Simulation summary

MgTi3Se6 (space group P-31m) was studied in r²SCAN+rVV10, where its ΔH_f equals -1.36 eV atom⁻¹.

Within r2SCAN meta-GGA, PdSc2O4 (space group P4/ncc) is found to have a ΔH_f of -2.82 eV atom⁻¹.

sodium nickel dioxide (space group C2/c) was studied in r²SCAN+U, where its ΔH_f equals -1.34 eV atom⁻¹.

Within r²SCAN+U, AlVBO5 (space group Pnnm) is found to have a ΔH_f of -2.75 eV atom⁻¹.